Simulation summary

[HSE06 ΔSCF on r²SCAN+rVV10 geometries] clean monoclinic HfO2(001) slab, Ge atom (in GeH3; bonded to 3 H, and to O of the surface) of reacted GeH4 (split into GeH3 (on O) and H (on Hf)), areal coverage of 0.95 per square nanometer (remark: not checked against measurements; the surface is metastable, as it has a lower form; a 3p hole stands in for the 3d one; other products may be lower): Ge 3d5/2 binding energy shift relative to Ge bonded to 4 H in gas-phase GeH4 = -0.18 eV